Computed values

formula & case & theory & remark & core-level Hf 4f7/2 binding energy (from the vacuum level of the adsorbate-free surface, calibrated to one measured line) [eV] \\
\hline
bare monoclinic HfO2(001) & surface Hf atom (bonded to 4 O, and to 2 O of the adsorbate; 0.8 Å below the adsorbate-free surface's top heavy atom) beside intact adsorbed CoCp(CO)2, coverage 0.95 per nm² & HSE06 ΔSCF on r2SCAN+rVV10 geometries & its lab check passed, but had no case like this; the surface is metastable, as it has a lower form; its calibration, in a metal, may not carry over; a bond of the surface opens; less sure, as electrons probably drifted into a level that the hole pulls down; less sure for a transition metal in a compound & 22.04 \\